Calculated properties

r²SCAN+rVV10 gives Sr2AcPaAs4 (P2/m) an average net Bader charge per Sr atom of 1.43 e, an average net Bader charge per Ac atom of 1.81 e, an average net Bader charge per Pa atom of 1.93 e and an average net Bader charge per As atom of -1.65 e. r2SCAN meta-GGA gives Ni3GaB (P6_3/mmc) an interband ε2 at 0.5 eV of 45, an interband ε2 at 0.75 eV of 38, an interband ε2 at 1 eV of 43, an interband ε2 at 1.25 eV of 34, an interband ε2 at 1.5 eV of 18 and an interband ε2 at 2 eV of 11.